DFT results

The (111) surface of K in Im-3m (7.6 Å film) was studied in r²SCAN, where its electronic density of states near the Fermi level (within about 0.2 eV) equals 0.847 states/eV per atom. Within PBE, NbW in P21/m, monoclinic is found to have an electronic density of states near the Fermi level (within about 0.2 eV) of 0.675 states/eV per atom. the (100) FeNiB2 surface in Pmn21, orthorhombic (film 9.2 angstroms in thickness) was studied in RPBE (remark: doubtful), where its electronic density of states near the Fermi level (within about 0.2 eV) equals 0.434 states/eV per atom. Within revPBE, a (001)-oriented slab of iron monoboride (FeB) (thickness t ≈ 8 Å) is found to have an electronic density of states near the Fermi level (within about 0.2 eV) of 0.626 states/eV per atom, a spin polarisation of the electronic states near the Fermi level of -36.87 % and a largest local spin magnetic moment μ_spin of 1.877 μ_B. Within LDA, SrNiO2 in Cmcm, orthorhombic is found to have an electronic density of states near the Fermi level (within about 0.2 eV) of 0.484 states/eV per atom, a spin polarisation of the electronic states near the Fermi level of -31.81 % and a largest local spin magnetic moment μ_spin of 0.317 μ_B. Within PBE, the (010) Ni2SiGe surface in Pmc21, orthorhombic (film 17.0 angstroms in thickness) is found to have an electronic density of states near the Fermi level (within about 0.2 eV) of 0.443 states/eV per atom. MgFe2O3 in I4/mmm, tetragonal was studied in PBEsol, where its electronic density of states near the Fermi level (within about 0.2 eV) equals 0.330 states/eV per atom, its spin polarisation of the electronic states near the Fermi level equals -95.45 % and its largest local spin magnetic moment μ_spin equals 3.407 μ_B. Within PBEsol, MoSi2-type Au2Al in I4/mmm is found to have an electronic density of states near the Fermi level (within about 0.2 eV) of 0.240 states/eV per atom and a mean Fermi speed of 11.52 10⁵ m/s. the (0001) TaSi surface in P63/mmc, hexagonal (film 9.8 angstroms in thickness) was studied in r²SCAN (remark: doubtful), where its electronic density of states near the Fermi level (within about 0.2 eV) equals 0.394 states/eV per atom. Within PBE, the (100) WGeSi surface in I4mm, tetragonal (film 6.5 angstroms in thickness) is found to have an electronic density of states near the Fermi level (within about 0.2 eV) of 0.733 states/eV per atom. the (001) PtSn4 surface in Ccce, orthorhombic (film 12.8 angstroms in thickness) was studied in PBEsol, where its electronic density of states near the Fermi level (within about 0.2 eV) equals 0.467 states/eV per atom. the (110) MnCo3 surface in P4/mmm, tetragonal (film 5.9 angstroms in thickness) was studied in WC, where its electronic density of states near the Fermi level (within about 0.2 eV) equals 1.193 states/eV per atom, its spin polarisation of the electronic states near the Fermi level equals -35.00 % and its largest local spin magnetic moment μ_spin equals 3.381 μ_B. A (110) film of BP (about 8 Å thick, with Sb for the outermost P) was studied in revPBE, where its electronic density of states near the Fermi level (within about 0.2 eV) equals 0.256 states/eV per atom. Within PBEsol, AuCuSn8 in C222, orthorhombic is found to have an electronic density of states near the Fermi level (within about 0.2 eV) of 0.439 states/eV per atom. PdAuSn8 in C222, orthorhombic was studied in PBEsol, where its electronic density of states near the Fermi level (within about 0.2 eV) equals 0.386 states/eV per atom. Within LDA, the (0001) A7 elemental antimony surface (film 11.1 angstroms in thickness) (remark: doubtful) is found to have an electronic density of states near the Fermi level (within about 0.2 eV) of 0.064 states/eV per atom.